Computed values

[DFT (r2SCAN)] 1.3×10²¹ cm⁻³ Pb-doped SiC (polytype 4H, P63mc, Si-site dopant fraction 2.78%), periodic array of neutral dopants, site beside 4 C (hexagonal), at the undoped r2SCAN lattice, a competing form, moved to the site beside 4 C (quasi-cubic), site symmetry 3m (remark: not checked against measurements): energy relative to the preferred form with site symmetry 3m = 0.09 eV, mean nearest-neighbor distance of Pb = 2.138 Å, shortest nearest-neighbor distance of Pb = 2.136 Å, longest nearest-neighbor distance of Pb = 2.142 Å, displacement of Pb from the lattice site = 0.03 Å
[r2SCAN+rVV10] γ-InSe:Cd (R3m) with 6.25% of In replaced by Cd (1.1 × 10^21 cm^-3), bulk layered crystal, periodic array of neutral dopants, site beside 3 Se and 1 In (in its layer's lower half, along z), at the undoped r2SCAN+rVV10 lattice, a competing form, moved to the site beside 3 Se and 1 In (in its layer's upper half, along z), site symmetry 3m (remark: not checked against measurements): energy relative to the preferred form with site symmetry 3m = 0.01 eV, mean nearest-neighbor distance of Cd = 2.669 Å, shortest nearest-neighbor distance of Cd = 2.637 Å, longest nearest-neighbor distance of Cd = 2.765 Å, displacement of Cd from the lattice site = 0.04 Å